{"compound": "Ta2Ni3PdAu2", "space_group": "C222", "method": "EAM (force field)", "transverse elastic wave velocity in the polycrystal [km s⁻¹]": 1.556, "elastic Debye temperature θD [K]": 213.6}
{"compound": "stannite Cu2HgSnSe4", "space_group": "I-42m", "system": "Mo substituting for Cu, 1 in 8", "method": "r2SCAN", "substitutional energy [eV]": 2.21}
{"compound": "MgZr2Ti", "space_group": "P4/mmm", "system": "(110) surface, 4.3 Å film", "method": "HSE06", "calculated E_gap [eV]": 0.00}
{"compound": "La2Pd2SiAs (11-20) surface", "space_group": "P-6m2, hexagonal", "system": "6.4 Å film", "method": "PBEsol", "electronic density of states near the Fermi level (within about 0.2 eV) [states/eV per atom]": 0.843}